DFT results

compound	symmetry	system	method	remark	result
Rb2K2SeS	Pmn21	-0.5% biaxial strain in the (010) plane	r2SCAN meta-GGA	-	lowest ω_opt(Γ) (< 0 if imaginary) 48.46 1/cm; mean high-frequency relative permittivity 3.330; mean long-wavelength refractive index 1.825
SrAs3	C2/m	-	N12	-	V/N 25 Å³ per atom
Cs2CuAuBr6	I4/mmm	-	DFT (PBEsol)	-	hole effective mass m_h* harmonically averaged over directions 0.262 mₑ; Hill shear modulus 8.47 GPa; Hill Young's modulus E_H 21.59 GPa; elastic constant C11 31.51 GPa; elastic constant C12 14.64 GPa
Zn2SeS	P-4m2	3 + 3 superlattice	r2SCAN meta-GGA	-	basal-plane (⊥ c) lattice thermal conductivity at T = 300 K 15.64 W m-1 K-1; c-axis lattice thermal conductivity at 300 K 11.99 W m-1 K-1; isotropic average of the lattice thermal conductivity tensor at 300 K in the absence of isotopic disorder 15.05 W m-1 K-1
GaAl3N4	P-4m2	-1% biaxial strain in the (100) plane	r2SCAN meta-GGA	-	average κ_L at 300 K 135.7 W m-1 K-1; basal-plane (⊥ c) lattice thermal conductivity at T = 300 K 163.2 W m-1 K-1; c-axis lattice thermal conductivity at 300 K 80.53 W m-1 K-1; isotropic average of the lattice thermal conductivity tensor at 300 K in the absence of isotopic disorder 141.2 W m-1 K-1
CdHg5Se2Te4	Cm	-	MACE-MPA-0 (machine-learned potential)	-	E_form -0.3 eV/atom
Y3Ag4InS8	C2/m	-	DFT (PBEsol)	-	a 13.84 Å; b-axis length 7.966 Å; c lattice constant 8.810 Å; D_calc 4.343 g/cc; mean nearest-neighbor separation 2.405 Å; angle β between the conventional lattice vectors a and c 122.6 deg
MnCuGa	P63/mmc	-	HSE06 hybrid DFT	without LO-TO splitting	highest phonon wavenumber at q = 0 (without LO–TO splitting) 249 1/cm